PBEsol on r2SCAN+rVV10 geometries run on a shorted capacitor of polar (Pca21) Hf0.5Zr0.5O2 (001) between Ti-ended TiN(111) electrodes, 8 cation planes thick, ordered alloy, rock-salt TiN strained to fit the film, abrupt single-domain model, polarization counted from cubic fluorite, with 1/2 H added for each outermost cation at its top interface, at the top electrode (remark: the same calculation in r2SCAN+rVV10 missed its lab check; includes any change in the interface's bonding) finished: change in the electron barrier on polarization switching (pointing away from the electrode minus toward it) = -0.41 eV
PBEsol on r2SCAN+rVV10 geometries run on a shorted capacitor of polar (Pca21) Hf0.5Zr0.5O2 (001) between W(001) electrodes, 8 cation planes thick, ordered alloy, bcc W strained to fit the film, abrupt single-domain model, polarization counted from cubic fluorite (remark: the same calculation in r2SCAN+rVV10 missed its lab check; the electrode is strained by up to 5.2%; includes any change in the interface's bonding) finished: change in the electron barrier on polarization switching (pointing away from the electrode minus toward it) = -0.29 eV